Simulation summary

Task: estimate the r2SCAN+U+rVV10 result for triclinic MnVCl6 (manganese vanadium chloride) (space group P1).
Answer: formation energy per atom -1.38 eV atom⁻¹

Task: estimate the r2SCAN result for monoclinic Ca5Si2N6 (space group C2/c).
Answer: electron density-of-states effective mass 0.50 m_0, effective DOS Nc (T = 300 K) 8.9e+18 per cm³, E_CB2 − E_CB1 0.39 eV, hole effective mass 1.3 m_0, density of states effective mass of holes 1.9 m_0 and effective DOS Nv (T = 300 K) 6.5e+19 per cm³

Q: What does r2SCAN give for the Mössbauer hyperfine parameters of 237Np in orthorhombic Np3Se5 (neptunium selenide) (space group Pnma)?
A: The average isomer shift relative to NpAl2 is 20 mm/s.

Task: estimate the r2SCAN result for Sc6Fe2Pd (space group Immm).
Answer: largest spin magnetic moment in an atom-centered sphere 2.12 μB

Q: What does r2SCAN give for SrLa3Co8P8 (space group P4/mmm)?
A: The Fermi-level density of states is 0.54 per eV per atom.

Task: estimate the r2SCAN result for monoclinic Rb2Ba2NpO6 (rubidium barium neptunium oxide) (space group C2/m).
Answer: energy above the convex hull 21 meV/atom, cohesive energy per atom 5.18 eV atom⁻¹, crystal density 5.31 g/cm3 and formation energy E_f calculated with spin–orbit coupling (SOC) -2.754 eV atom⁻¹

Task: estimate the r2SCAN result for tetragonal SmFe2Ge2 (samarium iron germanide) (space group I4/mmm).
Answer: Fe–Ge nearest-neighbor distance 2.46 Å and Sm–Ge nearest-neighbor distance 3.08 Å

Q: What does r2SCAN give for Mg2Co3Cu (space group R-3m)?
A: The Co NQCC (absolute value) is 40.2 MHz, the highest nuclear quadrupole resonance frequency of cobalt is 8.05 MHz, the Cu-site Vzz is -7.06 ×10²¹ V/m², the quadrupole asymmetry parameter for copper is 0.00, the Cu NQCC (absolute value) is 37.5 MHz and the highest nuclear quadrupole resonance frequency of copper is 18.8 MHz.

Task: estimate the r2SCAN+rVV10 result for rhombohedral Y2FeB (yttrium iron boride) (space group R3m).
Answer: incompressibility 60 GPa

Q: What does r2SCAN give for rhombohedral Th2Co17?
A: The theoretical SOC-corrected band gap is 0.00 eV.

Task: estimate the r2SCAN+rVV10 result for monoclinic CH5ClNO3PZn (space group P21/c).
Answer: N–H nearest-neighbor distance 1.03 Å, H–C nearest-neighbor distance 1.09 Å, P–O nearest-neighbor distance 1.52 Å, Zn–O nearest-neighbor distance 1.93 Å and Zn–Cl nearest-neighbor distance 2.24 Å

Task: estimate the r2SCAN result for tetragonal Mg-Pd-Ag-Zn compound Mg2Pd2AgZn5 (space group P4/mbm).
Answer: interband ε2 at 3 eV 6.5 and interband ε2 at 5 eV 4.1

Task: estimate the r2SCAN+U result for tetragonal Ba2Eu3Cu2Mn2O12 (space group I4/mmm).
Answer: Ba-site Vzz 6.45 ×10²¹ V/m², quadrupole asymmetry parameter for barium 0.21, Ba NQCC (absolute value) 36.8 MHz, highest nuclear quadrupole resonance frequency of barium 18.5 MHz, Cu-site Vzz -9.32 ×10²¹ V/m² and quadrupole asymmetry parameter for copper 0.06

Q: What does r2SCAN+rVV10 give for tetragonal Cs4TlBr5 (cesium thallium bromide) (space group I4)?
A: The 11 component of the elastic stiffness tensor in Voigt notation is 31.3 GPa, the 12 component of the elastic stiffness tensor in Voigt notation is 8.1 GPa, the 13 component of the elastic stiffness tensor in Voigt notation is 4.0 GPa, the 33 component of the elastic stiffness tensor in Voigt notation is 32.1 GPa, the 44 component of the elastic stiffness tensor in Voigt notation is 2.0 GPa and the 66 component of the elastic stiffness tensor in Voigt notation is 7.5 GPa.

Q: What does r2SCAN give for orthorhombic Zr-Nb-Mo compound ZrNb2Mo (space group Immm)?
A: The interband ε2 at 3 eV is 20 and the interband ε2 at 5 eV is 15.

Task: estimate the r2SCAN result for tetragonal Ca2ScPt3Si4 (calcium scandium platinum silicide) (space group P-4m2).
Answer: hyperbolic bandwidth 0.00 eV and average interband dielectric loss factor ε″ over the 800–2500 nm band 29

Q: What does r2SCAN give for type-II clathrate Ge?
A: The occupation n_4s per Ge atom is 1.3, the normalized first moment of the occupied Ge 4s projected density of states about the VBM is -8.22 eV, the occupation n_4p per Ge atom is 2.7 and the normalized first moment of the occupied Ge 4p projected density of states about the VBM is -2.66 eV.

Q: What does r2SCAN give for tetragonal K-Mg-Sn compound K2Mg5Sn3 (space group I4/mmm) (remark: metallic, and in good metals electrons carry most of the heat)?
A: The K/μ is 2.18, the longitudinal sound velocity is 3.54 km/s, the shear wave velocity is 1.89 km/s, the mean sound speed is 2.11 km/s, the Debye temperature TD is 205 K and the minimal lattice thermal conductivity (k_min) is 0.43 W m-1 K-1.

Task: estimate the r2SCAN with spin–orbit coupling result for Ba2ReO5(OH) (space group Cm).
Answer: spin-orbit-induced spin splitting in the valence band 0.00 meV, spin splitting ΔCB 8 meV and linear spin-splitting coefficient of the conduction band 0.13 eV Å

Task: estimate the r2SCAN result for monoclinic Ni-Rh-Pt compound Ni2Rh5Pt2 (space group C2/m).
Answer: formation energy per atom -0.02 eV atom⁻¹

Q: What does r2SCAN give for rhombohedral Cs4CaMg3F12 (cesium calcium magnesium fluoride) (space group R-3m)?
A: The electron effective mass m* is 0.46 m_0.

Task: estimate the r2SCAN+U result for monoclinic SrV7O12 (strontium vanadium oxide) (space group C2/m).
Answer: average Bader volume per Sr atom 14.4 Å3, average Bader volume per V atom 8.0 Å3 and average Bader volume per O atom 11.5 Å3

Task: estimate the r2SCAN+U result for monoclinic Cs2NaCoO4 (cesium sodium cobalt oxide) (space group P21/m).
Answer: volume per atom 18.8 Å³ per atom

Task: estimate the r2SCAN+rVV10 shifted to the HSE06 gap result for triclinic C11H10CdN2O5 (space group P-1).
Answer: energy at which direct absorption first reaches 1 per micrometre 4.21 eV, theoretical optical absorption onset relative to Eg 0.06 eV, energy at which direct absorption first reaches 10 per micrometre 4.80 eV, direct-transition absorption coefficient α(589 nm) 0.00 per μm and η_max of an ideal 0.5 μm thick solar cell (direct transitions only) 0.0 %

Q: What does r2SCAN give for tetragonal ScFe4P2 (scandium iron phosphide) (space group P42/mnm)?
A: The colour parameter L* is 75, the colour parameter a* is 4, the CIE b* is -1 and the chroma in the CIE L*a*b* colour space is 4.

Task: estimate the r2SCAN+rVV10 result for tetragonal ZnMnTe2 (zinc manganese telluride) (space group P-4m2).
Answer: VB1–VB2 splitting in the spin channel of the VBM 0.00 eV

Task: estimate the r2SCAN result for tetragonal Mg-Zr-Au compound Mg2ZrAu3 (space group P4/mmm).
Answer: mean Bader charge on magnesium atoms 1.61 e, mean Bader charge on zirconium atoms 1.56 e and mean Bader charge on gold atoms -1.59 e

Task: estimate the r2SCAN result for RhAu2Zn8 (space group C2/m).
Answer: shear modulus 20.6 GPa, modulus of elasticity 57.9 GPa, ν 0.40, crystal density 10 g/cm3, K 94.7 GPa and universal anisotropy index A^U 6.0

Q: What does r2SCAN+rVV10 give for monoclinic NaZnSbS3 (space group P21/m)?
A: The electron effective mass m* is 0.63 m_0.

Task: estimate the HSE06 result for monoclinic Cs3HgF6 (cesium mercury fluoride) (space group P21/c).
Answer: max abs(m) in Hg atomic spheres 0.36 μB and max abs(m) in F atomic spheres 0.17 μB

Q: What does r2SCAN give for tetragonal Li8N2Se (space group I41md)?
A: The shear modulus is 38.2 GPa, the modulus of elasticity is 92.3 GPa, the ν is 0.21, the crystal density is 2.21 g/cm3, the K is 52.8 GPa and the universal anisotropy index A^U is 0.07.

Q: What does r2SCAN give for cubic Nd-Pt compound NdPt2 (space group Fd-3m)?
A: The unscreened Drude ħω_p is 3.38 eV, the lowest plasmon energy ħω_pl is 12.08 eV, the opaque-surface solar absorptance α_sol is 39 %, the daylight transmission at 10 nm thickness is 15 % and the average interband dielectric loss factor ε″ over the 800–2500 nm band is 45.